Calculated properties

crystal & space group & theory & volume [Å³/atom] \\
\hline
Ni1 O3 Tc1 & R3c, no. 161 & r²SCAN+rVV10 & 10.3 \\
TlP6Cl & Cm & r²SCAN+rVV10 & 23.4 \\
H1 Mn2 P2 Rb1 & C2/m, no. 12 & r2SCAN & 19.4 \\
Cs2 F6 Fe1 Li1 & P-3m1, no. 164 & HSE06 & 17.9 \\